Calculated properties

When *SiBr2N(CH3)2 → *SiBrN(CH3)2 + *Br on Mo5Si3(110) (Si-terminated) is calculated with RPBE//rev-vdW-DF2 (remark: not checked against measurements), the reaction energy E_rxn, non-interacting separate adsorbates is -0.86 eV.

We ran optB88-vdW//rev-vdW-DF2 on the reaction CF3C(O)O* → CF3CO* + O* on Ir(100) (remark: not checked against measurements) and found that its reaction energy E_rxn, non-interacting separate adsorbates is -0.13 eV.

When the etch step (*N)2(*NH)Ti(NH2) + HCl(g) → (*N)2(*NH)TiCl + NH3(g) (HCl replacing NH2; Ti in place of the reacting Si atom) on (0001)-oriented β-Si3N4 covered by NH2 and NH species at respective areal densities of 6.0 and 6.0 per nm² (supercell cross-section 1.50 nm²) is calculated with HSE06-D3(BJ)//r²SCAN+rVV10 (remark: not checked against measurements), the ΣE(isolated products) − ΣE(isolated reactants) is -1.35 eV, the final-state energy relative to the separated reactants (products still adsorbed) is -1.49 eV and the desorption energy E_des of the volatile product is 0.15 eV.

When the reaction CH3OH* → CH3* + OH* on Ru(10-15) precovered with 1.2 dmpd per nm² (1.69 nm² cell, dmpd: 2,4-dimethylpentadienyl) is calculated with RPBE//rev-vdW-DF2 (remark: not checked against measurements), the reaction energy E_rxn, non-interacting separate adsorbates is -1.22 eV.

We ran rev-vdW-DF2 on CHCCCH_ad → 2 CHC_ad on Rh(100) (remark: not checked against measurements) and found that its reaction energy E_rxn, non-interacting separate adsorbates is -0.26 eV.

When the ligand transfer F* + CH3COCl → Cl* + CH3COF, which hands Cl to a top Ga atom (originally bonded to 3 F and 2 O) on fluorinated β-phase Ga2O3(010) with 11.6 F per square nanometre (1.37 nm^2 surface supercell) is calculated with RPBE//r²SCAN+rVV10 (remark: not checked against measurements; the ligand ends on another atom; the surface is metastable, as it has a lower form), the ΔEr from the lowest-energy bound state found to the separated products is 0.05 eV.

We ran rev-vdW-DF2 on the reaction Cu(hfac)2* + H* → Cu(hfac)* + Hhfac* on Al/Cu-terminated θ-CuAl2(101) (Hhfac: hexafluoroacetylacetone (enol), hfac: hexafluoroacetylacetonate) (remark: this method puts whole depositions too far uphill; a bond is so stretched that an adsorbate may be little more than its pieces) and found that its reaction energy E_rxn, non-interacting separate adsorbates is -0.94 eV.

We ran r²SCAN+rVV10 on the reaction O-H* + HfCl4 → O-HfCl3* + HCl (first ligand exchange) on hydroxylated monoclinic HfO2 (-111) with terminal OH, bridging OH and H2O densities of 2.3, 2.3 and 2.3 nm⁻² respectively (slab area 1.31 nm² per cell) (remark: not checked against measurements) and found that its E(separated products) − E(separated reactants) at the best site found is -2.00 eV.

We ran rev-vdW-DF2//r²SCAN+rVV10 on the etch step *TaF3 + *F → TaF4(g) (the Ta is an adatom, and takes F from the terrace) on (110) surface of tantalum carrying 3.3 F per nm² on the terrace (1.23 nm^2 surface supercell) (remark: not checked against measurements; the initial surface has a lower form; the open-shell product is less sure) and found that its ΔE_rxn (to separated products) is 3.14 eV.

We ran HSE06-D3(BJ)//r²SCAN+rVV10 with a CCSD(T) cluster correction on the etch step (*O)3SiF + HCl(g) + NH3(g) → (*O)2SiClF + *OH + NH3(g) (HCl breaking the Si-O back bond, with NH3 as the proton's relay) on (101) surface of α-cristobalite SiO2 with a single-silanol density of 4.9 nm⁻² (supercell cross-section 1.63 nm²) (remark: not checked against measurements; the product is barely a minimum) and found that its final-state energy relative to the separated reactants (products still adsorbed) is 0.35 eV.

We ran RPBE//rev-vdW-DF2 on the reaction Al(CH3)3* → Al(CH3)2* + CH3* on Al/Co-terminated CoAl(110) precovered with 6.6 CO per nm² (0.91 nm² cell) (remark: this method puts whole depositions too far uphill; an adsorbed state may be short-lived) and found that its reaction energy E_rxn, non-interacting separate adsorbates is -0.72 eV.

When cyclo[CH(CH3)CH2N(CH3)2SiHO]* → SiHN(CH2CH(CH3)(O))(CH3)2* on Ni(111) is calculated with RPBE//rev-vdW-DF2 (remark: not checked against measurements), the reaction energy E_rxn, non-interacting separate adsorbates is 1.30 eV.

When *N(CH3)3 → *CH3N(CH2)CH3 + *H on Ni2Al3(10-11) (Al-terminated) is calculated with r²SCAN+rVV10//rev-vdW-DF2 (remark: not checked against measurements), the reaction energy E_rxn, non-interacting separate adsorbates is -0.63 eV.

We ran r²SCAN+rVV10//rev-vdW-DF2 on BH3(a) → BH2(a) + H(a) on the Mo(110) surface with a preadsorbed oxygen density of 10.7 atoms/nm² (cell cross-section 1.12 nm^2) (remark: not checked against measurements; the layer rearranges into a higher form than its reference, and a lower one may exist; the layer rearranges into a lower form than its reference; the layer has a lower arrangement that the search missed) and found that its reaction energy E_rxn, non-interacting separate adsorbates is -0.20 eV.

When the reaction H2* → 2 H* on Co/Si-terminated CoSi(100) precovered with 13.7 Si per nm² (cell cross-section 1.17 nm^2) is calculated with r²SCAN+rVV10//rev-vdW-DF2 (remark: not checked against measurements; the slab's lower magnetic state isn't used), the reaction energy E_rxn, non-interacting separate adsorbates is -1.03 eV.

When SiCl3OCH(CH3)2* → CH3CH(CH3)O* + SiCl3* on Si/Ti-terminated Ti5Si3(0001) is calculated with RPBE//rev-vdW-DF2 (remark: not checked against measurements; the program warned about an electronic state), the reaction energy E_rxn, non-interacting separate adsorbates is -1.67 eV.

When the reaction O-H* + O-Zr(NEtMe)3* → (O)2Zr(NEtMe)2* + HNEtMe (later ligand exchange; following O-H* + Zr(NEtMe)4 → O-Zr(NEtMe)3* + HNEtMe; the grafted Zr is bonded to one O and one OH of the surface) on amorphous Ta2O5 with 4.7 OH/nm² (periodic surface cell, 1.27 nm²) is calculated with ωB97M-V//r²SCAN+rVV10 (remark: not checked against measurements; one patch of a glass that a learned potential made), the ΔEr at the best site identified, products at infinite separation is -0.67 eV.

We ran RPBE//rev-vdW-DF2 on the loss of one F atom from adsorbed SiFN(CH3)2 to the Co/Si-terminated CoSi2(110) surface, leaving SiN(CH3)2* and F* (remark: not checked against measurements; the surface itself rearranges) and found that its reaction energy E_rxn, non-interacting separate adsorbates is -0.62 eV.

When the reaction SiCl3* → SiCl2* + Cl* (decomposition of an adsorbed fragment; the group's Cl moves to a surface Ge atom that is two bonds from its site, and its Si atom bonds to a surface Ge atom that is two bonds from its site) at the two atoms of one dimer (Ge-SiCl3 and Ge-Cl) on clean Ge(001)-(2×1) apart from the reaction site (periodic surface cell, 2.56 nm²) is calculated with RPBE//r²SCAN+rVV10 (remark: not checked against measurements), the ΔEr (product at best site found) is 0.16 eV.

We ran r²SCAN on r²SCAN+rVV10 geometries on the reaction Mg-O + HCl → Mg-Cl + H-O of one molecule with one Mg-O bond in amorphous MgSiO3 (at one 3.71 Å bond picked for a low transition state, with the attacked Mg bonded to 5 O, and the leaving O to 2 Si and 1 Mg at angles of 66°, 116° and 143° to the bond) (remark: the same calculation in r2SCAN+rVV10 missed its lab check on reaction energies; a learned potential made the glass; other bonds change too; the search is unsure in glasses with a metal; the molecule falls apart with no barrier; the attacked bond doesn't fully break; counted from a lower form of the glass) and found that its energy of reaction from the separated gas molecule and glass, negative when energetically favored is -0.52 eV.

We ran r²SCAN+rVV10 on the reaction WF6 → WF5* + F* (dissociative adsorption) on bare Nb(110) (1.23 nm² cell) (remark: not checked against measurements) and found that its reaction energy at the most stable site found, from separated reactants to product is -4.97 eV.

We ran r²SCAN on r²SCAN+rVV10 geometries on the reaction Si-N + HBr → Si-Br + H-N of one molecule with one Si-N bond in Si-rich a-SiN:H with 13 at.% H (Si52N56H16 model) (at one 1.73 Å bond picked as typical, with the attacked Si bonded to 1 H and 3 N, and the leaving N to 1 H and 2 Si at angles of 107° and 149° to the bond) (remark: the same calculation in r2SCAN+rVV10 missed its lab check on reaction energies; the glass is a bond-switching model; the molecule falls apart with no barrier; the attacked bond doesn't fully break) and found that its energy of reaction from the separated gas molecule and glass, negative when energetically favored is 0.32 eV.

We ran rev-vdW-DF2//r²SCAN+rVV10 on the etch step (*F)(*PF)GaF2 → the surface without it + GaF3(g) (GaF3 leaving; once the site has reacted with 3 F2) on adsorbate-free GaP(110) (1.25 nm^2 surface supercell) (remark: not checked against measurements) and found that its ΔE_rxn (to separated products) is 1.56 eV and its ΔE_des of the gaseous product is 1.62 eV.

When the reaction CH3* + H* → CH4(g) (recombinative desorption) at two bonded surface atoms (Ga-CH3 and P-H) on otherwise bare GaAs(110) (periodic surface cell, 1.35 nm²) is calculated with HSE06-D3(BJ)//r²SCAN+rVV10 (remark: not checked against measurements), the ΔE_rxn (separated products) is 0.25 eV, the reaction energy, final state = products on the surface before desorption is 0.02 eV and the energy of desorption of the gaseous product is 0.23 eV.